Computed values

* V4W [R-3m], (0001) surface, 13.0 Å film: GGA-PBEsol E_vac − E_F 3.92 eV
* CuTiGe [I4/mmm, no. 139]: r²SCAN average volume per atom 14.5 Å^3/atom
* BaCu2In(11-20) surface [R-3m, no. 166], 9.0 Å thick: r2SCAN+SOC E_vac − E_F 3.16 eV
* NbCu2 [Immm, no. 71]: r²SCAN theoretical band gap 0.00 eV